Computed values

When dichlorobis(cyclopentadienyl)hafnium adsorbed on a full inhibitor layer of butanethiol (bound by BuSH + OH* → C4H9S* + H2O; 3.3 per nm²) on amorphous HfO2 with 6.7 OH per nm² (1.19 nm² cell) is calculated with HSE06-D3(BJ)//r2SCAN+rVV10 (remark: not checked against measurements; one patch of a glass that a learned potential made), the adsorption energy for molecular (undissociated) adsorption, negative if favorable is -0.91 eV.
We ran transition-state theory on r2SCAN+rVV10 on the reaction Ru(EtCp)2 → Ru(EtCp)* + EtCp* (Ru(EtCp)2 = bis(ethylcyclopentadienyl)ruthenium) on clean (111) surface of copper (0.88 nm² cell, gas at 10 Pa) (remark: this method missed its lab check on sticking probabilities; from a constrained structure, not a true saddle; with estimated vibrations) and found that its base-10 logarithm of the Arrhenius A factor for reaction from the adsorbed precursor state in s⁻¹ at 250 °C is 12.4 and its log10 of the rate constant from the adsorbed state in s⁻¹ at 250 °C is 4.1.
We ran harmonic transition-state theory on RPBE//rev-vdW-DF2 on the reaction CH2C(C)CH2* → CH2CC* + CH2* on Al-terminated Al3Ta(110) and found that its log10 of the forward rate coefficient in s⁻¹ at 200 °C is -1.5, its log10 of the forward rate coefficient in s⁻¹ at 300 °C is 1.1, its log10 of the forward rate coefficient in s⁻¹ at 400 °C is 2.9 and its log10 kb (s⁻¹ per site, unit coverages) at 300 °C is 3.8.
We ran LAK on r2SCAN geometries on a Zn atom (bonded to 4 O at 1.89 to 2.07 Å) (the lower in coupling of 2 such) in amorphous oxide with a metal composition of In:Ga:Zn = 2:1:1 (defect-free, quenched sample 7) (remark: such values missed their lab check; a learned potential made the glass) and found that its QCC C_Q for Zn-67 is 23.5 MHz.
We ran r2SCAN + T-matrix and Boltzmann transport on a chromium substitutional (Cr_C) in carbon [Fd-3m] (neutral, 2 unpaired electrons, 1e20 defects/cm³) (remark: this method missed its lab check; leaves out scattering by the defect's spin or reorientation) and found that its average phonon-defect relaxation rate 1/τ at 4 THz, force-constant change only is 0.44 ns⁻¹, its average phonon-defect relaxation rate 1/τ at 6 THz, force-constant change only is 2.5 ns⁻¹, its average phonon-defect relaxation rate 1/τ at 8 THz, force-constant change only is 10 ns⁻¹, its average phonon-defect relaxation rate 1/τ at 12 THz, force-constant change only is 270 ns⁻¹, its average phonon-defect relaxation rate 1/τ at 16 THz, force-constant change only is 170 ns⁻¹ and its average phonon-defect relaxation rate 1/τ at 24 THz, force-constant change only is 110 ns⁻¹.
When a C atom (bonded to 3 H and C) of gaseous trifluoroacetylacetone (enol) (Htfac) (isolated molecule) is calculated with r2SCAN+rVV10, the interatomic distance between bonded C and H atoms is 1.09 Å and the d_C-C is 1.48 Å.
We ran r2SCAN+rVV10 on a surface Ru atom (bonded to 9 Ru, and to Zn of the adsorbate; level with the adsorbate-free surface's top heavy atom; one of 3 alike) beside the adsorbed product of the step ZnEt2 → ZnEt* + Et* on bare Ru(0001) (coverage 0.99 per nm²) (remark: the product may have lower forms) and found that its d_min(Ru–Ru) is 2.58 Å, its Ru-Ru bond length (max) is 2.75 Å and its interatomic distance of the Ru-Zn bond (substrate to adsorbate) is 2.66 Å.
When an O atom (bonded to 3 In and 1 Zn; 3.03 Å from the defect) at interstitial H (charge +1; as a hydroxyl; nearest metals Zn at 2.4 Å, In at 2.5 Å, Zn at 2.6 Å, In at 2.7 Å and Zn at 2.7 Å) in indium zinc oxide (amorphous, 1 In per 1 Zn) is calculated with LAK on r2SCAN geometries (remark: such values missed their lab check; a learned potential made the glass; includes a lasting rearrangement of the glass; the sign means little, as η is near 1), the NQCC C_Q for ¹⁷O is 2.73 MHz.
We ran r2SCAN+rVV10 on polar orthorhombic Hf0.5Zr0.5O2 with Ti substituting for 6.25% of the cations ((001) film at +2% biaxial strain, one quasi-random Hf15Zr15Ti2O64 cell, lowest unconstrained path found for polarization reversal in 32 formula units) and found that its transition-state cell volume normalized per cation site is 34.38 Å³ and its calculated bandgap energy (at the transition state) is 3.45 eV.
When C15 Al2Sc [Fd-3m] ((111) top surface, current along [10-1], single crystal with fully diffuse surfaces) is calculated with r2SCAN + a Boltzmann size-effect model (remark: not checked against measurements; its bulk resistivity comes from a calculation that missed its lab check), the resistivity of a 5 nm wide square wire at 295 K is 42.1 μΩ-cm, the resistivity of a 10 nm wide square wire at 295 K is 29.0 μΩ-cm and the resistivity of a 20 nm wide square wire at 295 K is 22.2 μΩ-cm.
We ran binary-encounter-Bethe (BEB) theory on Hartree-Fock orbitals with an ωB97M-V threshold on gaseous ZnMePh (name: methyl(phenyl)zinc) (remark: not checked against measurements) and found that its total electron ionization (EI) cross-section maximum is 18.4 Å² and its electron energy E_max at peak ionization cross section is 74 eV.
When Ta5 on S-deficient monolayer MoS2 (freestanding, one S vacancy per 16 top S sites) (lowest form found, unreacted with the surface) is calculated with GGA-PBEsol (remark: the same calculation in r2SCAN+rVV10 missed its lab check; rests on an intact structure that is metastable against reacting with the surface), the energy per metal atom referenced to the bulk phase of the metal is 2.28 eV and the average binding energy per atom of the supported cluster, free-atom reference (positive = bound) is 6.65 eV.
We ran HSE06 on r2SCAN geometries on a Ga atom (bonded to 4 O; 3.53 Å from the defect) at interstitial H (charge +1; as a hydroxyl; nearest metals Ga at 2.4 Å, Zn at 2.4 Å, Ga at 2.6 Å, Ga at 3.1 Å and Ga at 3.2 Å) in gallium zinc oxide (amorphous, 5 Ga per 1 Zn) (remark: such values missed their lab check; a learned potential made the glass) and found that its ⁷¹Ga quadrupolar coupling constant C_Q is 16.4 MHz.
When the addition reaction WO2Cl2 + HI → WO(OH)Cl2I in the gas phase is calculated with ωB97M-V//ωB97X-D3(BJ), the Eckart tunneling correction factor for the highest transition state at 100 °C is 2.6, the Eckart tunneling correction factor for the highest transition state at 200 °C is 1.8, the Eckart tunneling correction factor for the highest transition state at 300 °C is 1.5 and the Eckart tunneling correction factor for the highest transition state at 400 °C is 1.3.
We ran rev-vdW-DF2 on Ge on Se's site in free-standing monolayer GeSe (puckered) (remark: the same atoms are lower as another defect; such values missed their lab check) and found that its trap level Et − Ev (0/−1) is 0.72 eV, its trap depth Ec − Et (0/−1) is 0.47 eV and its absolute (0/-1) transition level (vacuum level = 0) is -3.99 eV.
We ran transition-state theory on rev-vdW-DF2//r2SCAN+rVV10 on dichlorobis(cyclopentadienyl)hafnium adsorbed on hydroxylated m-ZrO2(-111), bridging OH coverage 4.5 nm⁻² (1.33 nm² cell, gas at 10 Pa) (remark: not checked against measurements; includes a rearrangement of the surface) and found that its log10 of the equilibrium fractional coverage of the molecular (non-dissociated) precursor state at 250 °C, ignoring its reactions is -2.2.